H/Mo(110) at a coverage of 10.7 atoms/nm², recoil ejection of Mo from the surface, single MD trajectory, 8.651 eV outward normal recoil of Mo (10 Mo-Mo, 3 Mo-H surface bonds, depth 1.06 Å below the top atom), cell area 0.84 nm², 0 K by r2SCAN molecular dynamics => magnetization integrated over the atomic spheres of the Mo at 13.95 fs 0.00 μB, magnetization integrated over the atomic spheres of the Mo at 27.15 fs 2.09 μB, magnetization integrated over the atomic spheres of the Mo at 42.55 fs 2.74 μB, magnetization integrated over the atomic spheres of the Mo at 57.95 fs 3.44 μB, magnetization integrated over the atomic spheres of the Mo at 77.75 fs 3.92 μB, magnetization integrated over the atomic spheres of the Mo at 104.15 fs 4.28 μB
zinc-blende boron nitride, tantalum interstitial by r2SCAN with HSE06 band edges (remark: a lower state may be missing; not converged with the cell's size; spin-orbit coupling matters here, and is left out; less sure for a partly filled d or f shell; an unsure finite-size correction; the host's gap may be too narrow; the guest may have taken a host atom's site) => transition level ε(+3/+1) measured from the VBM 1.93 eV, transition level ε(+3/+1) measured down from the CBM 3.86 eV
amorphous indium gallium oxide with an atomic In:Ga ratio of 2:1, O atom (bonded to 3 In; 3.74 Å from the defect) at interstitial H (charge +1; as a hydroxyl; nearest metals In at 2.3 Å, Ga at 2.4 Å, Ga at 2.7 Å, In at 3.0 Å and In at 3.2 Å) by LAK on r2SCAN geometries (remark: such values missed their lab check; a learned potential made the glass) => C_Q (e²qQ/h) of ¹⁷O 4.50 MHz
reaction Ir(cod)(Cp)* → Ir(cod)* + (Cp)* on Ir(111) precovered with 5.6 CO per nm², 1.61 nm² cell, cod: 1,5-cyclooctadiene by r2SCAN+rVV10//rev-vdW-DF2 (remark: the same calculation in rev-vdW-DF2 missed its lab check on clean surfaces' barriers; the path may rise further; only an estimate, as no saddle converged) => barrier height from the adsorbed reactant to the transition state 0.51 eV